Calculated properties

rev-vdW-DF2 predicts that the reaction SiF3N(CH3)2* → SiF2N(CH3)2* + F* on Si-terminated IrSi(011) (axes b < a < c) (remark: the saddle is mainly another motion than the bond's breaking) has a transition-state Si–F bond length for the bond being broken of 1.62 Å, a ν_imag of the transition state (magnitude, slab frozen) of 69 cm-1, a Bader charge on the adsorbate in the transition state (net) of -0.27 e and a ΔZPE‡ (forward) of -0.02 eV.